With PBE, we obtain for rhombohedral yttrium lutetium oxide Y3LuO6 [R3] (remark: doubtful: it includes the strain energy of another functional's geometry) an energy of mixing from Y2O3 and Lu2O3 in the R-3c structure of -0.147 meV/atom.